With RS-DDH, we obtain for Mg2Al2O5 (space group P63/mmc) a calculated min. direct gap of 6.749 eV and a median energy of optical transitions of 14.93 eV.
With WC, we obtain for cobalt gallium oxide (CoGaO3) (space group P63/mmc, hexagonal) a calculated min. direct gap of 1.024 eV.